CaSn(H2PO2)6 (space group R-3, no. 148) / r2SCAN+rVV10 / constant-volume specific heat capacity at 298 K: 0.748 J/(g K)
BaRhSbO6 (space group P312, no. 149) / r²SCAN / averaged Ba self-IFC: 73 N/m / averaged Rh self-IFC: 609 N/m / averaged Sb self-IFC: 503 N/m / averaged O self-IFC: 207 N/m
BaPtGeO6 (space group P312, no. 149), T/K = 300 / r²SCAN / κL: 4.7 W/(m·K) / lattice contribution to thermal conductivity in the isotopically pure limit: 4.7 W/(m·K) / κph with boundary scattering for 100 nm grains: 3.5 W/(m·K) / lattice thermal diffusivity: 2.2 mm²/s / constant-volume volumetric heat capacity ρc_v: 2.16 MJ/(m³ K) / specific-heat-weighted anharmonic phonon linewidth in percent of frequency: 1.7
TlBiS2 (space group R-3m, no. 166), conduction electrons / r2SCAN + SOC (remark: The undoped crystal's own electrons and holes change the coefficient by 10 μV/K or more up to 10¹⁹ per cm³ at 600 K and up to 10¹⁹ at 900 K, and the second set's often at heavier doping and lower temperature too. Those values hang on the gap, and on giving electrons and holes the same relaxation time. r2SCAN usually makes a gap too narrow. HSE06 gives these bands a gap of 0.27 eV) / thermoelectric power at 900 K and a carrier density of 1e+18 cm⁻³: -61 μV K⁻¹ / thermoelectric power at 900 K and a carrier density of 1e+19 cm⁻³: -191 μV K⁻¹ / thermoelectric power at 900 K and a carrier density of 1e+20 cm⁻³: -174 μV K⁻¹